At the PBE level, hexagonal RuScSi shows a net magnetization of 0.00 μ_B/atom.